Relaxed structures from a DFT study of CH4 adsorbed on Rh(211) precovered with 7.5 CH3 per nm²

They can include metastable forms and reference structures, such as a clean host or a free molecule. Learned potentials proposed many of the starting structures, and made any amorphous part.

A slab (C9H28Rh72), relaxed in rev-vdW-DF2 with the first 36 atoms held:
109
Lattice="10.4379 0 0 -2.0876 10.227 0 0 0 27.5" pbc="T T F"
Rh 9.394 0.852 6
Rh 7.307 2.557 6
Rh 5.219 4.261 6
Rh 3.131 5.966 6
Rh 1.044 7.67 6
Rh -1.044 9.375 6
Rh 3.479 0 6.778
Rh 1.392 1.704 6.778
Rh -0.696 3.409 6.778
Rh 7.654 5.114 6.778
Rh 5.567 6.818 6.778
Rh 3.479 8.523 6.778
Rh 5.915 0.852 7.556
Rh 3.827 2.557 7.556
Rh 1.74 4.261 7.556
Rh -0.348 5.966 7.556
Rh 8.002 7.67 7.556
Rh 5.915 9.375 7.556
Rh 0 0 8.334
Rh 8.35 1.704 8.334
Rh 6.263 3.409 8.334
Rh 4.175 5.114 8.334
Rh 2.088 6.818 8.334
Rh 0 8.523 8.334
Rh 2.436 0.852 9.112
Rh 0.348 2.557 9.112
Rh 8.698 4.261 9.112
Rh 6.611 5.966 9.112
Rh 4.523 7.67 9.112
Rh 2.436 9.375 9.112
Rh 6.959 0 9.89
Rh 4.871 1.704 9.89
Rh 2.783 3.409 9.89
Rh 0.696 5.114 9.89
Rh -1.392 6.818 9.89
Rh 6.959 8.523 9.89
Rh 5.215 4.252 10.647
Rh -1.047 9.366 10.647
Rh 9.39 0.854 10.653
Rh 7.311 2.548 10.651
Rh 3.128 5.967 10.653
Rh 1.048 7.661 10.651
Rh 1.369 1.691 11.423
Rh 9.726 3.382 11.448
Rh 7.654 5.088 11.422
Rh 5.544 6.805 11.423
Rh 3.462 8.496 11.447
Rh 1.391 10.201 11.422
Rh 5.909 0.843 12.204
Rh 3.828 2.556 12.177
Rh 1.734 4.273 12.185
Rh -0.353 5.957 12.204
Rh 8.002 7.669 12.177
Rh 5.91 9.387 12.185
Rh 8.337 1.683 13.034
Rh 6.273 3.406 12.995
Rh 4.167 5.107 13.004
Rh 2.074 6.797 13.034
Rh 0.01 8.52 12.995
Rh 8.342 10.22 13.004
Rh 2.425 0.817 13.675
Rh 6.6 5.93 13.676
Rh 0.367 2.517 13.821
Rh 8.669 4.238 13.829
Rh 4.541 7.633 13.817
Rh 2.405 9.352 13.832
Rh 4.885 1.709 14.428
Rh 2.812 3.355 14.438
Rh -1.379 6.822 14.429
Rh 6.987 8.469 14.438
Rh 0.672 5.061 14.478
Rh 4.846 10.175 14.478
C 0.335 1.766 15.783
H 7.052 3.536 15.819
C 8.05 3.997 15.813
C 4.505 6.882 15.777
H 0.794 8.629 15.82
C 1.78 9.114 15.816
H 9.787 1.303 15.913
H 5.285 6.119 15.946
H 3.517 6.424 15.909
H 1.118 1.007 15.957
C 3.944 2.919 16.164
C 8.118 8.031 16.165
H 4.784 2.16 16.332
H 8.779 3.341 16.304
H 8.011 4.968 16.329
H 8.953 7.267 16.335
H 2.523 8.479 16.314
H 1.716 10.087 16.327
C 7.263 0.328 16.475
H 0.476 2.603 16.481
H 4.363 3.881 16.494
C 1.004 5.439 16.475
H 4.654 7.716 16.477
H 8.541 8.992 16.495
H 7.401 1.405 16.642
H 1.143 6.516 16.643
H 3.141 2.569 16.835
H 1.894 4.891 16.818
H 7.311 7.685 16.834
H 6.066 10.008 16.819
H 0.109 5.073 17.005
H 4.28 10.189 17.004
H 6.335 4.532 18.308
H 5.038 5.74 18.578
C 5.986 5.342 18.96
H 6.736 6.143 18.976
H 5.842 4.959 19.977

A slab (C9H28Rh72), relaxed in rev-vdW-DF2 with the first 36 atoms held:
109
Lattice="10.4379 0 0 -2.0876 10.227 0 0 0 27.5" pbc="T T F"
Rh 9.394 0.852 6
Rh 7.307 2.557 6
Rh 5.219 4.261 6
Rh 3.131 5.966 6
Rh 1.044 7.67 6
Rh -1.044 9.375 6
Rh 3.479 0 6.778
Rh 1.392 1.704 6.778
Rh -0.696 3.409 6.778
Rh 7.654 5.114 6.778
Rh 5.567 6.818 6.778
Rh 3.479 8.523 6.778
Rh 5.915 0.852 7.556
Rh 3.827 2.557 7.556
Rh 1.74 4.261 7.556
Rh -0.348 5.966 7.556
Rh 8.002 7.67 7.556
Rh 5.915 9.375 7.556
Rh 0 0 8.334
Rh 8.35 1.704 8.334
Rh 6.263 3.409 8.334
Rh 4.175 5.114 8.334
Rh 2.088 6.818 8.334
Rh 0 8.523 8.334
Rh 2.436 0.852 9.112
Rh 0.348 2.557 9.112
Rh 8.698 4.261 9.112
Rh 6.611 5.966 9.112
Rh 4.523 7.67 9.112
Rh 2.436 9.375 9.112
Rh 6.959 0 9.89
Rh 4.871 1.704 9.89
Rh 2.783 3.409 9.89
Rh 0.696 5.114 9.89
Rh -1.392 6.818 9.89
Rh 6.959 8.523 9.89
Rh 5.215 4.252 10.647
Rh -1.047 9.366 10.647
Rh 9.39 0.854 10.653
Rh 7.311 2.548 10.651
Rh 3.127 5.967 10.653
Rh 1.048 7.661 10.651
Rh 1.369 1.691 11.423
Rh 9.726 3.382 11.448
Rh 7.654 5.088 11.422
Rh 5.544 6.805 11.423
Rh 3.462 8.496 11.448
Rh 1.391 10.201 11.422
Rh 5.909 0.843 12.204
Rh 3.828 2.556 12.177
Rh 1.734 4.273 12.185
Rh -0.353 5.957 12.204
Rh 8.002 7.669 12.177
Rh 5.91 9.387 12.185
Rh 8.337 1.683 13.034
Rh 6.273 3.406 12.995
Rh 4.167 5.107 13.004
Rh 2.074 6.797 13.034
Rh 0.01 8.52 12.995
Rh 8.342 10.22 13.004
Rh 2.425 0.817 13.675
Rh 6.6 5.93 13.676
Rh 0.366 2.517 13.821
Rh 8.669 4.238 13.828
Rh 4.541 7.633 13.818
Rh 2.405 9.352 13.832
Rh 4.885 1.709 14.428
Rh 2.812 3.355 14.438
Rh -1.379 6.822 14.429
Rh 6.987 8.469 14.438
Rh 0.671 5.061 14.478
Rh 4.846 10.175 14.478
C 0.334 1.767 15.784
H 7.054 3.528 15.816
C 8.048 3.997 15.812
C 4.506 6.881 15.777
H 0.794 8.629 15.821
C 1.78 9.114 15.816
H 9.784 1.305 15.914
H 5.284 6.117 15.945
H 3.516 6.425 15.91
H 1.116 1.007 15.957
C 3.942 2.918 16.165
C 8.118 8.031 16.165
H 4.784 2.161 16.332
H 8.781 3.348 16.306
H 8 4.969 16.326
H 8.952 7.266 16.335
H 2.523 8.479 16.315
H 1.716 10.088 16.327
C 7.262 0.328 16.476
H 0.476 2.604 16.481
H 4.36 3.88 16.496
C 1.002 5.439 16.476
H 4.656 7.715 16.477
H 8.543 8.992 16.494
H 7.403 1.405 16.642
H 1.14 6.517 16.643
H 3.14 2.566 16.835
H 1.893 4.892 16.819
H 7.311 7.687 16.834
H 6.063 10.006 16.82
H 0.107 5.073 17.005
H 4.278 10.192 17.004
H 6.335 4.409 18.34
H 5.156 5.744 18.544
H 6.882 6 18.95
C 6.059 5.274 18.955
H 5.867 4.948 19.983

A slab (C9H28Rh72), relaxed in rev-vdW-DF2 with the first 36 atoms held:
109
Lattice="10.4379 0 0 -2.0876 10.227 0 0 0 27.5" pbc="T T F"
Rh 9.394 0.852 6
Rh 7.307 2.557 6
Rh 5.219 4.261 6
Rh 3.131 5.966 6
Rh 1.044 7.67 6
Rh -1.044 9.375 6
Rh 3.479 0 6.778
Rh 1.392 1.704 6.778
Rh -0.696 3.409 6.778
Rh 7.654 5.114 6.778
Rh 5.567 6.818 6.778
Rh 3.479 8.523 6.778
Rh 5.915 0.852 7.556
Rh 3.827 2.557 7.556
Rh 1.74 4.261 7.556
Rh -0.348 5.966 7.556
Rh 8.002 7.67 7.556
Rh 5.915 9.375 7.556
Rh 0 0 8.334
Rh 8.35 1.704 8.334
Rh 6.263 3.409 8.334
Rh 4.175 5.114 8.334
Rh 2.088 6.818 8.334
Rh 0 8.523 8.334
Rh 2.436 0.852 9.112
Rh 0.348 2.557 9.112
Rh 8.698 4.261 9.112
Rh 6.611 5.966 9.112
Rh 4.523 7.67 9.112
Rh 2.436 9.375 9.112
Rh 6.959 0 9.89
Rh 4.871 1.704 9.89
Rh 2.783 3.409 9.89
Rh 0.696 5.114 9.89
Rh -1.392 6.818 9.89
Rh 6.959 8.523 9.89
Rh 5.215 4.252 10.647
Rh -1.047 9.366 10.647
Rh 9.39 0.854 10.653
Rh 7.311 2.548 10.651
Rh 3.127 5.967 10.653
Rh 1.048 7.661 10.651
Rh 1.369 1.691 11.423
Rh 9.726 3.382 11.448
Rh 7.654 5.088 11.422
Rh 5.544 6.805 11.423
Rh 3.462 8.496 11.447
Rh 1.391 10.201 11.422
Rh 5.909 0.843 12.204
Rh 3.828 2.556 12.177
Rh 1.734 4.273 12.185
Rh -0.353 5.957 12.204
Rh 8.002 7.669 12.177
Rh 5.91 9.387 12.185
Rh 8.337 1.683 13.034
Rh 6.273 3.406 12.995
Rh 4.167 5.107 13.004
Rh 2.074 6.797 13.034
Rh 0.01 8.52 12.995
Rh 8.342 10.22 13.004
Rh 2.425 0.817 13.675
Rh 6.6 5.93 13.676
Rh 0.367 2.517 13.821
Rh 8.669 4.238 13.829
Rh 4.541 7.633 13.817
Rh 2.405 9.352 13.832
Rh 4.885 1.709 14.428
Rh 2.812 3.356 14.438
Rh -1.379 6.822 14.429
Rh 6.987 8.469 14.438
Rh 0.671 5.061 14.478
Rh 4.846 10.176 14.478
C 0.334 1.766 15.783
H 7.051 3.538 15.82
C 8.05 3.998 15.813
C 4.505 6.883 15.776
H 0.793 8.629 15.82
C 1.779 9.114 15.816
H 9.786 1.303 15.913
H 5.283 6.118 15.946
H 3.516 6.426 15.909
H 1.117 1.008 15.957
C 3.944 2.918 16.164
C 8.117 8.03 16.165
H 4.784 2.159 16.332
H 8.778 3.341 16.305
H 8.013 4.97 16.33
H 8.952 7.266 16.335
H 2.522 8.479 16.315
H 1.715 10.087 16.327
C 7.262 0.329 16.475
H 0.475 2.603 16.481
H 4.364 3.88 16.494
C 1.003 5.439 16.476
H 4.655 7.717 16.477
H 8.54 8.991 16.496
H 7.401 1.407 16.642
H 1.141 6.516 16.643
H 3.141 2.569 16.835
H 1.894 4.892 16.818
H 7.31 7.684 16.834
H 6.064 10.009 16.82
H 0.109 5.072 17.005
H 4.279 10.192 17.004
H 6.343 4.584 18.302
H 4.99 5.724 18.59
C 5.954 5.362 18.969
H 6.665 6.196 19.009
H 5.821 4.949 19.976

A slab (C9H28Rh72), relaxed in rev-vdW-DF2 with the first 36 atoms held:
109
Lattice="10.4379 0 0 -2.0876 10.227 0 0 0 27.5" pbc="T T F"
Rh 9.394 0.852 6
Rh 7.307 2.557 6
Rh 5.219 4.261 6
Rh 3.131 5.966 6
Rh 1.044 7.67 6
Rh -1.044 9.375 6
Rh 3.479 0 6.778
Rh 1.392 1.704 6.778
Rh -0.696 3.409 6.778
Rh 7.654 5.114 6.778
Rh 5.567 6.818 6.778
Rh 3.479 8.523 6.778
Rh 5.915 0.852 7.556
Rh 3.827 2.557 7.556
Rh 1.74 4.261 7.556
Rh -0.348 5.966 7.556
Rh 8.002 7.67 7.556
Rh 5.915 9.375 7.556
Rh 0 0 8.334
Rh 8.35 1.704 8.334
Rh 6.263 3.409 8.334
Rh 4.175 5.114 8.334
Rh 2.088 6.818 8.334
Rh 0 8.523 8.334
Rh 2.436 0.852 9.112
Rh 0.348 2.557 9.112
Rh 8.698 4.261 9.112
Rh 6.611 5.966 9.112
Rh 4.523 7.67 9.112
Rh 2.436 9.375 9.112
Rh 6.959 0 9.89
Rh 4.871 1.704 9.89
Rh 2.783 3.409 9.89
Rh 0.696 5.114 9.89
Rh -1.392 6.818 9.89
Rh 6.959 8.523 9.89
Rh 5.215 4.252 10.647
Rh -1.047 9.366 10.647
Rh 9.39 0.854 10.653
Rh 7.311 2.548 10.651
Rh 3.127 5.967 10.653
Rh 1.048 7.661 10.651
Rh 1.369 1.691 11.423
Rh 9.726 3.382 11.448
Rh 7.654 5.088 11.422
Rh 5.544 6.805 11.423
Rh 3.462 8.496 11.448
Rh 1.391 10.201 11.422
Rh 5.909 0.843 12.204
Rh 3.827 2.556 12.177
Rh 1.734 4.273 12.185
Rh -0.353 5.957 12.204
Rh 8.002 7.669 12.177
Rh 5.91 9.387 12.185
Rh 8.337 1.683 13.034
Rh 6.273 3.406 12.995
Rh 4.167 5.107 13.004
Rh 2.074 6.797 13.034
Rh 0.01 8.52 12.995
Rh 8.342 10.22 13.004
Rh 2.425 0.817 13.675
Rh 6.6 5.93 13.676
Rh 0.366 2.517 13.821
Rh 8.669 4.238 13.828
Rh 4.54 7.633 13.818
Rh 2.405 9.352 13.832
Rh 4.885 1.709 14.428
Rh 2.812 3.355 14.438
Rh -1.379 6.822 14.428
Rh 6.987 8.469 14.439
Rh 0.671 5.062 14.478
Rh 4.846 10.175 14.478
C 0.332 1.768 15.784
H 7.054 3.525 15.816
C 8.047 3.998 15.811
C 4.504 6.882 15.778
H 0.794 8.627 15.82
C 1.779 9.115 15.816
H 9.783 1.306 15.914
H 5.282 6.117 15.945
H 3.515 6.426 15.912
H 1.114 1.008 15.957
C 3.942 2.918 16.164
C 8.117 8.031 16.166
H 4.783 2.16 16.332
H 8.782 3.354 16.308
H 7.994 4.971 16.324
H 8.952 7.267 16.335
H 2.523 8.482 16.316
H 1.712 10.088 16.326
C 7.262 0.33 16.475
H 0.475 2.605 16.481
H 4.362 3.88 16.495
C 1 5.439 16.476
H 4.655 7.716 16.478
H 8.541 8.991 16.496
H 7.404 1.407 16.641
H 1.141 6.516 16.644
H 3.139 2.567 16.835
H 1.89 4.89 16.82
H 7.311 7.685 16.835
H 6.064 10.007 16.82
H 0.104 5.075 17.004
H 4.279 10.195 17.004
H 6.363 4.286 18.409
H 5.269 5.703 18.495
H 6.997 5.873 18.937
C 6.128 5.204 18.961
H 5.887 4.956 20.001

A slab (C9H28Rh72), relaxed in rev-vdW-DF2 with the first 36 atoms held:
109
Lattice="10.4379 0 0 -2.0876 10.227 0 0 0 27.5" pbc="T T F"
Rh 9.394 0.852 6
Rh 7.307 2.557 6
Rh 5.219 4.261 6
Rh 3.131 5.966 6
Rh 1.044 7.67 6
Rh -1.044 9.375 6
Rh 3.479 0 6.778
Rh 1.392 1.704 6.778
Rh -0.696 3.409 6.778
Rh 7.654 5.114 6.778
Rh 5.567 6.818 6.778
Rh 3.479 8.523 6.778
Rh 5.915 0.852 7.556
Rh 3.827 2.557 7.556
Rh 1.74 4.261 7.556
Rh -0.348 5.966 7.556
Rh 8.002 7.67 7.556
Rh 5.915 9.375 7.556
Rh 0 0 8.334
Rh 8.35 1.704 8.334
Rh 6.263 3.409 8.334
Rh 4.175 5.114 8.334
Rh 2.088 6.818 8.334
Rh 0 8.523 8.334
Rh 2.436 0.852 9.112
Rh 0.348 2.557 9.112
Rh 8.698 4.261 9.112
Rh 6.611 5.966 9.112
Rh 4.523 7.67 9.112
Rh 2.436 9.375 9.112
Rh 6.959 0 9.89
Rh 4.871 1.704 9.89
Rh 2.783 3.409 9.89
Rh 0.696 5.114 9.89
Rh -1.392 6.818 9.89
Rh 6.959 8.523 9.89
Rh 5.215 4.252 10.647
Rh -1.047 9.366 10.647
Rh 9.39 0.854 10.653
Rh 7.311 2.548 10.651
Rh 3.127 5.967 10.653
Rh 1.048 7.661 10.651
Rh 1.369 1.691 11.423
Rh 9.726 3.382 11.448
Rh 7.654 5.088 11.422
Rh 5.544 6.805 11.423
Rh 3.462 8.496 11.448
Rh 1.391 10.201 11.422
Rh 5.909 0.843 12.204
Rh 3.827 2.556 12.177
Rh 1.734 4.273 12.185
Rh -0.353 5.957 12.204
Rh 8.002 7.669 12.177
Rh 5.91 9.387 12.185
Rh 8.337 1.683 13.034
Rh 6.273 3.406 12.995
Rh 4.167 5.107 13.004
Rh 2.074 6.797 13.034
Rh 0.01 8.52 12.995
Rh 8.342 10.22 13.005
Rh 2.425 0.817 13.675
Rh 6.6 5.93 13.676
Rh 0.366 2.518 13.821
Rh 8.669 4.238 13.828
Rh 4.54 7.633 13.818
Rh 2.405 9.352 13.832
Rh 4.885 1.709 14.428
Rh 2.812 3.355 14.438
Rh -1.379 6.822 14.428
Rh 6.987 8.469 14.439
Rh 0.671 5.062 14.478
Rh 4.846 10.175 14.478
C 0.333 1.768 15.784
H 7.054 3.525 15.816
C 8.047 3.997 15.811
C 4.504 6.881 15.777
H 0.794 8.627 15.82
C 1.779 9.114 15.816
H 9.784 1.306 15.914
H 5.281 6.115 15.944
H 3.514 6.426 15.912
H 1.115 1.008 15.957
C 3.943 2.92 16.164
C 8.118 8.031 16.165
H 4.784 2.161 16.332
H 8.782 3.351 16.306
H 7.995 4.969 16.325
H 8.953 7.267 16.334
H 2.523 8.481 16.316
H 1.713 10.088 16.327
C 7.262 0.328 16.475
H 0.475 2.605 16.481
H 4.363 3.882 16.494
C 1 5.439 16.476
H 4.657 7.715 16.477
H 8.543 8.992 16.494
H 7.404 1.405 16.641
H 1.141 6.516 16.644
H 3.141 2.57 16.836
H 1.889 4.889 16.82
H 7.312 7.687 16.835
H 6.063 10.006 16.82
H 0.103 5.075 17.004
H 4.278 10.193 17.004
H 6.343 4.325 18.402
H 5.28 5.765 18.509
H 7.018 5.896 18.927
C 6.135 5.246 18.961
H 5.904 4.999 20.003
